First-principles data

1. MgIr3Al2 (P4/mmm): DFT-r2SCAN states at the Fermi level 0.17 per eV per atom
2. MnNi2 (#12): DFT-r2SCAN states at the Fermi level 0.47 per eV per atom
3. BaLa3Ru (#38): DFT-r2SCAN states at the Fermi level 0.78 per eV per atom
4. Ca3Ni6PdB2 (#166): DFT-r2SCAN states at the Fermi level 0.20 per eV per atom
5. Ir2InGa (#123): DFT-r2SCAN states at the Fermi level 0.28 per eV per atom
6. MgPd6Au5 (#71): DFT-r2SCAN states at the Fermi level 0.45 per eV per atom
7. Ba3Ag3In2 (Cmcm): DFT-r2SCAN states at the Fermi level 0.71 per eV per atom
8. CaAu2Sb (Pmmm): DFT-r2SCAN states at the Fermi level 0.21 per eV per atom
9. YCu5Al (#62): DFT-r2SCAN states at the Fermi level 0.46 per eV per atom
10. Fe19GaN5 (#83): DFT-r2SCAN states at the Fermi level 0.53 per eV per atom
11. Sc2MgBi (#123): DFT-r2SCAN states at the Fermi level 0.14 per eV per atom
12. Sc5Al2Bi2 (#64): DFT-r2SCAN states at the Fermi level 0.57 per eV per atom
13. La6GeSe5 (#12): r²SCAN+rVV10 states at the Fermi level 0.44 per eV per atom
14. Ba3PtIn3Sn2 (#189): DFT-r2SCAN states at the Fermi level 0.56 per eV per atom
15. Ba2Pt6GeSi (#12): DFT-r2SCAN states at the Fermi level 0.26 per eV per atom
16. HfRuGa (#189): DFT-r2SCAN states at the Fermi level 0.27 per eV per atom
17. Ba2Mg3AgSn4 (#115): DFT-r2SCAN states at the Fermi level 0.33 per eV per atom
18. Lu3SnC (#221): DFT-r2SCAN states at the Fermi level 0.40 per eV per atom
19. SbTe (#44): r²SCAN+rVV10 states at the Fermi level 0.039 per eV per atom
20. Y3MgAg (#63): DFT-r2SCAN states at the Fermi level 0.90 per eV per atom
21. HfPdGa2 (#62): DFT-r2SCAN states at the Fermi level 0.15 per eV per atom
22. MnPtCuZn (#216): DFT-r2SCAN states at the Fermi level 0.28 per eV per atom
23. AgZr4S8 (#166): DFT-r2SCAN states at the Fermi level 0.41 per eV per atom
24. Y2Ni4CuAs3 (P-4m2): DFT-r2SCAN states at the Fermi level 0.49 per eV per atom
25. LaYGa2 (#123): DFT-r2SCAN states at the Fermi level 0.48 per eV per atom
26. ScZr12In3 (P4/mmm): DFT-r2SCAN states at the Fermi level 0.98 per eV per atom
27. Au3Bi (#194): DFT-r2SCAN states at the Fermi level 0.29 per eV per atom
28. Pd3CuSb (#11): DFT-r2SCAN states at the Fermi level 0.28 per eV per atom
29. V4CrMn5 (#123): DFT-r2SCAN states at the Fermi level 0.55 per eV per atom
30. NbN (#189): DFT-r2SCAN states at the Fermi level 0.12 per eV per atom
31. LaY3 (#166): DFT-r2SCAN states at the Fermi level 1.04 per eV per atom
32. Mg2Pd13 (#2): DFT-r2SCAN states at the Fermi level 1.16 per eV per atom